First-principles data

compound & symmetry & case & functional & remark & result \\
\hline
low-cristobalite SiO$_2$(101) (single-silanol coverage: 4.9 nm⁻²) & - & band of the scissor of CH2 bonded to C and O (3 modes per cell) at the reacting site after the step O-H* + Hf(OEt)4 → O-Hf(OEt)3* + EtOH, 1.6 nm² surface cell & rev-vdW-DF2 & such values missed their lab check in r2SCAN+rVV10; the product may have lower forms & mean harmonic wavenumber weighted by IR intensity 1457 cm-1 \\
gaseous LaCp2(SiH3) & - & name: bis(cyclopentadienyl)(silyl)lanthanum & binary-encounter-Bethe (BEB) theory on G0W0 levels//ωB97X-D3(BJ) & not checked against measurements & total electron impact ionisation cross-section at 8 eV 0.232 Å²; total electron impact ionisation cross-section at 10 eV 2.02 Å²; total electron impact ionisation cross-section at 12 eV 4.63 Å²; total electron impact ionisation cross-section at 15 eV 9.42 Å²; total electron impact ionisation cross-section at 20 eV 17.2 Å²; total electron impact ionisation cross-section at 30 eV 27.7 Å² \\
monoclinic gallium oxide & - & $\mathrm{Se_{O}}$, charge +3, spin 1/2, on the O site with 3 Ga at a mean 1.91 Å, about C1 symmetry, nucleus: Ga with 5 O at 1.88 to 2.02 Å and 1 Se at 2.89 Å, 2.89 Å from the atom with the most spin & PBEsol on HSE06 geometries & this charge is never the stable one & e²qQ/h for ⁶⁹Ga 17.9 MHz; ∫(ρ↑ − ρ↓) dV over the atom's Voronoi cell 0.005 electrons \\
tungsten carbide & P-6m2, No. 187 & interstitial O diffusion, highest-D direction, nearly independent of orientation & r2SCAN+rVV10 + harmonic transition-state theory on rescaled r2SCAN geometries and vibrations & not checked against measurements; a lower path may have been missed; most of the impurity would be trapped at vacancies, so a measured diffusivity would be lower & log₁₀[D(100 °C)/(m² s⁻¹)] -44.3; log₁₀[D(400 °C)/(m² s⁻¹)] -27.0; log₁₀[D(800 °C)/(m² s⁻¹)] -18.9; effective activation energy of diffusivity, −k$_B$ d(ln D)/d(1/T), at 400 °C 2.89 eV; log₁₀ of the diffusivity prefactor in m²/s at 400 °C -5.3 \\